First-principles data

Q: What does r2SCAN meta-GGA give for Cs₂Pd₃S₄ (space group Fmmm, orthorhombic)?
A: The magnetic moment per atom is 0.00 Bohr magnetons per atom.

Q: What does r2SCAN+rVV10 give for FeSb₃O₇ (space group P2₁, monoclinic)?
A: The magnetic moment per atom is 0.00 Bohr magnetons per atom.

Task: estimate the r2SCAN meta-GGA result for RbSnTe₂ (space group I4/mcm, tetragonal).
Answer: magnetic moment per atom 0.00 Bohr magnetons per atom

Task: estimate the r2SCAN meta-GGA result for ErRhSn (space group P-62m) (remark: 4f moments left out).
Answer: magnetic moment per atom 0.00 Bohr magnetons per atom

Q: What does r2SCAN meta-GGA give for Ce2Nd2O7 (space group Fd-3m) (remark: 4f moments left out)?
A: The magnetic moment per atom is 0.00 Bohr magnetons per atom.

Q: What does DFT-LDA give for NbIrGe (space group Pnma, orthorhombic)?
A: The magnetic moment per atom is 0.00 Bohr magnetons per atom.

Task: estimate the r2SCANh result for Pb₁₆CrTi₁₅O₄₈ (space group I4/mmm, tetragonal) (remark: the magnetic order is undecided).
Answer: magnetic moment per atom 0.03 Bohr magnetons per atom

Q: What does r2SCAN meta-GGA give for VFeCo₄Ga₂ (space group P4/mmm, tetragonal)?
A: The magnetic moment per atom is 0.00 Bohr magnetons per atom.

Q: What does HSE06 hybrid DFT give for Ca₂₃BiGe₄O₃₂ (space group Amm2, orthorhombic) (remark: the magnetic order is undecided)?
A: The magnetic moment per atom is 0.02 Bohr magnetons per atom.

Q: What does HSEsol give for In₄GeS₄ (space group Pa-3, cubic)?
A: The magnetic moment per atom is 0.00 Bohr magnetons per atom.

Task: estimate the r2SCAN+rVV10 result for K₃AlSe₃ (space group P2₁/c, monoclinic).
Answer: magnetic moment per atom 0.00 Bohr magnetons per atom

Q: What does r2SCAN meta-GGA give for Mo2SbS2 (space group P21/m)?
A: The magnetic moment per atom is 0.00 Bohr magnetons per atom.

Q: What does r2SCAN+rVV10 give for Ti₄CN₂ (space group Cmcm, orthorhombic)?
A: The magnetic moment per atom is 0.00 Bohr magnetons per atom.

Q: What does B3LYP give for Cd₁₁Pd(CN₂)₁₂ (space group C2/m, monoclinic) (remark: the magnetic order is undecided)?
A: The magnetic moment per atom is 0.04 Bohr magnetons per atom.

Q: What does r2SCAN+rVV10 give for RbHg(NO₃)Br₂ (space group P6₃/mmc, hexagonal)?
A: The magnetic moment per atom is 0.00 Bohr magnetons per atom.

Q: What does r2SCAN meta-GGA give for Mg₃₀CdZnO₃₂ (space group P4/mmm, tetragonal)?
A: The magnetic moment per atom is 0.00 Bohr magnetons per atom.

Q: What does HSE06+D3 give for ZnIn₄P₄S (space group R3m, rhombohedral)?
A: The magnetic moment per atom is 0.00 Bohr magnetons per atom.

Q: What does vdW-DF3-opt2 give for PbSnS2 (space group Pmc21)?
A: The magnetic moment per atom is 0.00 Bohr magnetons per atom.

Task: estimate the r2SCAN meta-GGA result for Cu6Sn5 (space group C2/c).
Answer: magnetic moment per atom 0.00 Bohr magnetons per atom

Q: What does r2SCAN+rVV10 give for Sc₆Bi₅Te (space group C2/m, monoclinic)?
A: The magnetic moment per atom is 0.00 Bohr magnetons per atom.

Q: What does HSE06 hybrid DFT give for SrCu2S2 (space group P-3m1)?
A: The magnetic moment per atom is 0.00 Bohr magnetons per atom.

Q: What does r2SCAN+U give for Y₇InCr₈Te₈O₄₈ (space group P-1, triclinic)?
A: The magnetic moment per atom is 0.00 Bohr magnetons per atom.

Task: estimate the r2SCAN meta-GGA result for Ti₃PtC (space group Imma, orthorhombic).
Answer: magnetic moment per atom 0.00 Bohr magnetons per atom

Q: What does r2SCAN+rVV10 give for Sr₂Ga (space group Pnma, orthorhombic)?
A: The magnetic moment per atom is 0.00 Bohr magnetons per atom.

Task: estimate the r2SCAN+rVV10 result for SrSbF5 (space group Pbcm).
Answer: magnetic moment per atom 0.00 Bohr magnetons per atom

Q: What does r2SCAN meta-GGA give for Fe₆PbSi (space group P4/mmm, tetragonal)?
A: The magnetic moment per atom is 1.96 Bohr magnetons per atom.

Q: What does r2SCAN meta-GGA give for CdP2 (space group Pna21)?
A: The magnetic moment per atom is 0.00 Bohr magnetons per atom.

Q: What does r2SCAN+rVV10 give for Th5PSe4 (space group I4/mmm)?
A: The magnetic moment per atom is 0.00 Bohr magnetons per atom.

Task: estimate the r2SCAN meta-GGA result for SrMg₂In₂ (space group I4/mmm, tetragonal).
Answer: magnetic moment per atom 0.00 Bohr magnetons per atom

Task: estimate the DFT (PBEsol) result for rhodium dioxide (space group P4₂/mnm, tetragonal).
Answer: magnetic moment per atom 0.00 Bohr magnetons per atom

Q: What does r2SCAN+rVV10 give for SmRh₂Zn₃ (space group P6/mmm, hexagonal) (remark: 4f moments left out)?
A: The magnetic moment per atom is 0.00 Bohr magnetons per atom.

Task: estimate the r2SCAN meta-GGA result for Mg5Au2Cd4 (space group Pbam).
Answer: magnetic moment per atom 0.00 Bohr magnetons per atom